First-principles data

crystal & case & functional & remark & Hill bulk modulus [GPa] & Hill shear modulus [GPa] \\
\hline
ZrO$_{2}$ in the polar orthorhombic Pca2_1 structure with Mo replacing 6.25% of the cations and 3.12% of the cation sites left empty for charge compensation & zero external stress, random alloy modelled by one Zr$_{29}$Mo$_{2}$O$_{64}$ SQS & r2SCAN meta-GGA & not checked against measurements & 155 & 89 \\
polar Pca2₁ ZrO$_{2}$ containing Er on 6.25% of cation sites together with compensating O-site vacancies on 1.56% of O sites & zero external stress, random alloy modelled by one Zr$_{30}$Er$_{2}$O$_{63}$ SQS & r2SCAN+rVV10 & not checked against measurements & 208 & 100 \\
polar o-phase of Hf$_{0.5}$Zr$_{0.5}$O$_{2}$ (Pca2_1) with Si substituting 3.12% of the cations and 1.56% of the O sites left vacant without charge compensation & zero external stress, random alloy modelled by one Zr$_{16}$Hf$_{15}$SiO$_{63}$ SQS & r2SCAN meta-GGA & not checked against measurements & 196 & 104 \\
Si-doped polar orthorhombic HfO$_{2}$ (Pca2₁) with Si on 6.25% of cation sites & zero external stress, random alloy modelled by one Hf$_{30}$Si$_{2}$O$_{64}$ SQS & DFT (PBEsol) & not checked against measurements; uncertain, as one strain is very soft & 189 & 87 \\
polar o-phase of ZrO$_{2}$ (Pca2_1) with Ge substituting 3.12% of the cations and 1.56% of the O sites left vacant without charge compensation & zero external stress, random alloy modelled by one Zr$_{31}$GeO$_{63}$ SQS & DFT (PBEsol) & not checked against measurements & 192 & 97 \\
polar Pca2₁ HfO$_{2}$ containing Cr on 12.5% of cation sites together with compensating O-site vacancies on 3.12% of O sites & zero external stress, random alloy modelled by one Hf$_{28}$Cr$_{4}$O$_{62}$ SQS & r2SCAN+rVV10 & not checked against measurements & 217 & 101 \\
polar orthorhombic (Pca21) HfO$_{2}$ with In on 3.12% of the cation sites and Ta on 3.12% of the cation sites & zero external stress, random alloy modelled by one Hf$_{30}$InTaO$_{64}$ SQS & DFT-LDA & not checked against measurements & 236 & 118 \\
La-doped, O-deficient Pca2_1 HfO$_{2}$ with La on 6.25% of cation sites and O vacancies on 1.56% (charge-compensating) plus 1.56% (uncompensated) of the O sites & zero external stress, random alloy modelled by one Hf$_{30}$La$_{2}$O$_{62}$ SQS & r2SCAN+rVV10 & not checked against measurements & 207 & 107 \\
tetragonal (P42/nmc) ZrO2 with Ag on 6.25% of the cation sites and compensating vacancies on 4.69% of the O sites & stress-free, one quasi-random Zr30Ag2O61 cell & r2SCAN+rVV10 & not checked against measurements & 156 & 53 \\
polar orthorhombic (Pca21) ZrO$_{2}$ with Al on 12.5% of the cation sites and Ta on 12.5% of the cation sites & zero external stress, random alloy modelled by one Zr$_{24}$Al$_{4}$Ta$_{4}$O$_{64}$ SQS & r2SCAN+rVV10 & not checked against measurements; uncertain, as one strain is very soft & 160 & 82 \\
polar Pca2₁ ZrO$_{2}$ containing Cr on 18.8% of cation sites together with compensating O-site vacancies on 4.69% of O sites & zero external stress, random alloy modelled by one Zr$_{26}$Cr$_{6}$O$_{61}$ SQS & r2SCAN+rVV10 & not checked against measurements; the polar phase is strongly distorted & 180 & 78 \\
polar Pca2₁ ZrO$_{2}$ containing Sb on 18.8% of cation sites together with compensating O-site vacancies on 4.69% of O sites & zero external stress, random alloy modelled by one Zr$_{26}$Sb$_{6}$O$_{61}$ SQS & DFT (PBEsol) & not checked against measurements; uncertain, as one strain is very soft & 158 & 76 \\
polar Pca2₁ ZrO$_{2}$ containing Yb on 18.8% of cation sites together with compensating O-site vacancies on 4.69% of O sites & zero external stress, random alloy modelled by one Zr$_{26}$Yb$_{6}$O$_{61}$ SQS & r2SCAN+rVV10 & not checked against measurements; the polar phase is strongly distorted & 199 & 85 \\
polar orthorhombic HfO$_{2}$ containing Zr on 25% of the cation sites in a planar arrangement, adjacent cation planes normal to the b axis being filled in turn & no applied stress or strain, modeled with a Hf$_{24}$Zr$_{8}$O$_{64}$ cell & r2SCAN+rVV10 & not checked against measurements & 226 & 119 \\
monoclinic (P21/c) Hf0.5Zr0.5O2 with Lu on 12.5% of the cation sites and Nb on 12.5% of the cation sites & stress-free, one quasi-random Hf12Zr12Lu4Nb4O64 cell & r2SCAN+rVV10 & not checked against measurements & 164 & 93 \\
polar orthorhombic (Pca21) Hf0.5Zr0.5O2 with Al on 12.5% of the cation sites, Ti on 6.25% of the cation sites and compensating vacancies on 3.12% of the O sites & stress-free, one quasi-random Hf13Zr13Al4Ti2O62 cell & r2SCAN meta-GGA & not checked against measurements; the polar phase is strongly distorted; a more distorted form of the stress-free polar phase is lower; uncertain, as one strain is very soft & 129 & 68 \\